[ωB97M-V//ωB97X-D3(BJ)] gas-phase dissociation InMe2(nPr) → InMe(nPr) + CH3 (remark: not checked against measurements): bond dissociation energy at 0 K = 2.74 eV
[CCSD(T)//ωB97X-D3(BJ)] reaction Pt(CO)2(NH3)(g) → Pt(CO)(NH3)(g) + CO(g) (remark: not checked against measurements): bond dissociation energy at 0 K = 0.45 eV
[PBE0-D3(BJ)//ωB97X-D3(BJ)] the gas-phase dissociation CoOF → CoO + F (remark: not checked against measurements): bond dissociation energy at 0 K = 5.02 eV
[r2SCAN-D4//ωB97X-D3(BJ)] gas-phase dissociation Ir(MeCp)(chd) → Ir(MeCp) + chd, chd: 1,3-cyclohexadiene (remark: not checked against measurements): bond dissociation energy at 0 K = 4.84 eV
[ωB97M-V//ωB97X-D3(BJ)] reaction SiCl3(O2CH)(g) → SiCl3(g) + O2CH(g) (remark: not checked against measurements): bond dissociation energy at 0 K = 5.12 eV
[ωB97M-V//ωB97X-D3(BJ)] gas-phase dissociation LaCp2 → LaCp + Cp (remark: not checked against measurements; a ground state's spin is unsure; spin-contaminated): bond dissociation energy at 0 K = 4.25 eV
[r2SCAN-D4//ωB97X-D3(BJ)] gas-phase bond fission of TeOBr yielding TeO + Br (remark: not checked against measurements): bond dissociation energy at 0 K = 2.16 eV
[PBE0-D3(BJ)//ωB97X-D3(BJ)] gas-phase dissociation HfCp2Br2 → HfCpBr2 + Cp (remark: not checked against measurements): bond dissociation energy at 0 K = 3.89 eV
[PBE0-D3(BJ)//ωB97X-D3(BJ)] gas-phase bond fission of ZrHF2 yielding ZrF2 + H (remark: not checked against measurements; a ground state's spin is unsure): bond dissociation energy at 0 K = 3.08 eV
[B2GP-PLYP-D3(BJ)//ωB97X-D3(BJ)] the gas-phase dissociation FeCp(SiH3)(CO)2 → FeCp(CO)2 + SiH3 (remark: not checked against measurements; the double hybrid and the other functionals disagree; spin-contaminated): bond dissociation energy at 0 K = 3.43 eV
[PBE0-D3(BJ)//ωB97X-D3(BJ)] the gas-phase dissociation GeMe → Ge + CH3 (remark: not checked against measurements; an atom's spin-orbit lowering may be too small): bond dissociation energy at 0 K = 2.59 eV
[ωB97M-V//ωB97X-D3(BJ)] gas-phase dissociation GeHEt → GeEt + H (remark: not checked against measurements): bond dissociation energy at 0 K = 2.90 eV
[ωB97M-V//ωB97X-D3(BJ)] the gas-phase dissociation CClBrI2 → CClI2 + Br (remark: not checked against measurements): bond dissociation energy at 0 K = 2.16 eV
[B2GP-PLYP-D3(BJ)//ωB97X-D3(BJ)] gas-phase bond fission of SiH2FCl yielding SiHFCl + H (remark: not checked against measurements): bond dissociation energy at 0 K = 3.90 eV
[ωB97M-V//ωB97X-D3(BJ)] gas-phase bond fission of SnH2(NH2)2 yielding SnH(NH2)2 + H (remark: not checked against measurements): bond dissociation energy at 0 K = 3.05 eV
[ωB97M-V//ωB97X-D3(BJ)] gas-phase bond fission of HfCl3(OSiH3) yielding HfCl2(OSiH3) + Cl (remark: not checked against measurements): bond dissociation energy at 0 K = 5.29 eV
[B2GP-PLYP-D3(BJ)//ωB97X-D3(BJ)] gas-phase bond fission of RhCl3 yielding RhCl2 + Cl (remark: not checked against measurements; a ground state's spin is unsure): bond dissociation energy at 0 K = 2.24 eV
[r2SCAN-D4//ωB97X-D3(BJ)] gas-phase dissociation EtC≡CEt → CH3CHCCCH2CH3 + H, parent molecule: 3-hexyne (remark: not checked against measurements): bond dissociation energy at 0 K = 3.37 eV
[B2GP-PLYP-D3(BJ)//ωB97X-D3(BJ)] gas-phase bond fission of RuOCl3 yielding RuOCl2 + Cl (remark: not checked against measurements; a ground state's spin is unsure): bond dissociation energy at 0 K = 2.30 eV
[r2SCAN-D4//ωB97X-D3(BJ)] reaction GaF2(NH2)(g) → GaF2(g) + NH2(g) (remark: not checked against measurements): bond dissociation energy at 0 K = 3.48 eV
[ωB97M-V//ωB97X-D3(BJ)] gas-phase dissociation AlMe2(CH2tBu) → AlMe2 + CH2tBu (remark: not checked against measurements): bond dissociation energy at 0 K = 3.49 eV
[B2GP-PLYP-D3(BJ)//ωB97X-D3(BJ)] the gas-phase dissociation Ti(CH2SiMe3)Cl3 → TiCl3 + CH2SiMe3 (remark: not checked against measurements): bond dissociation energy at 0 K = 2.59 eV
[PBE0-D3(BJ)//ωB97X-D3(BJ)] reaction TiF4(NH3)(g) → TiF4(g) + NH3(g) (remark: not checked against measurements): bond dissociation energy at 0 K = 0.73 eV
[CCSD(T)//ωB97X-D3(BJ)] gas-phase FeBr homolysis to Fe and Br (remark: not checked against measurements; includes a large, rough spin-orbit shift; a ground state's spin is unsure): bond dissociation energy at 0 K = 2.83 eV